Computed values

formula  space group  system  functional  result
ScAu2Ga4  R-3m  -  DFT (LDA)  near-Fermi-level density of states (DOS, window half-width ≈ 0.2 eV) 0.300 states/eV per atom
tetragonal YZrBi  I4/mmm, no. 139  -  hybrid DFT (HSE06)  near-Fermi-level density of states (DOS, window half-width ≈ 0.2 eV) 0.807 states/eV per atom; isotropic shear modulus μ (Hill approximation) 42.12 GPa; Hill-averaged Young's modulus 107.2 GPa; elastic tensor component C11 113.4 GPa; elastic tensor component C12 71.57 GPa; elastic tensor component C13 45.99 GPa
tetragonal HfFeNiSi₂  I-4m2, no. 119  -2.4% strain along [001], no Poisson relaxation  hybrid DFT (HSE06)  near-Fermi-level density of states (DOS, window half-width ≈ 0.2 eV) 0.290 states/eV per atom; strain energy E_s 8.689 meV/atom; uniaxial stress σ (positive in tension) -9.152 GPa
cubic MnPb  P2₁3, no. 198  -  hybrid DFT (HSE06)  near-Fermi-level density of states (DOS, window half-width ≈ 0.2 eV) 0.541 states/eV per atom; degree of spin polarisation around E_F -33.17 %; largest on-site spin moment 4.522 μB
MoPd  Pmma  -  HISS  near-Fermi-level density of states (DOS, window half-width ≈ 0.2 eV) 0.496 states/eV per atom; mean magnitude of the group velocity on the Fermi surface 5.311 10⁵ m/s
NiSi  P63/mmc  -  BEEF-vdW  near-Fermi-level density of states (DOS, window half-width ≈ 0.2 eV) 0.513 states/eV per atom; mean magnitude of the group velocity on the Fermi surface 6.798 10⁵ m/s; energy difference ΔE with respect to the Pnma phase 475.6 meV/atom
Y2InSi  Amm2  -  DFT-PBEsol  near-Fermi-level density of states (DOS, window half-width ≈ 0.2 eV) 0.690 states/eV per atom; isotropic shear modulus μ (Hill approximation) 48.92 GPa; Hill-averaged Young's modulus 121.3 GPa; ħω_p (directional average) 3.229 eV; orientation-averaged ρλ product 18.23 10⁻¹⁶ Ω m²; Poisson's ratio (Hill) 0.239
trigonal Zr₃C₂  P-3m1, no. 164  ε_biax = -1.5% in the (11-20) plane  hybrid DFT (HSE06)  near-Fermi-level density of states (DOS, window half-width ≈ 0.2 eV) 0.419 states/eV per atom; strain energy E_s 7.203 meV/atom; average in-plane stress (σ_xx + σ_yy)/2 (tensile > 0) -5.017 GPa